Calculated properties

## SiTe (Cmc21), S substituting for Te, 12.5% S
rVV10 results
calculated largest spacing between adjacent energy levels near the Fermi level: 0.214 eV
calculated HOMO-LUMO gap: 0.214 eV
experiment: undoped SiTe (amorphous): optical gap 1.24 eV (mobility edge to mobility edge transition, pump-probe reflectivity)

## Cs2Au4AsP (Amm2)
N12 results
calculated band gap: 1.04 eV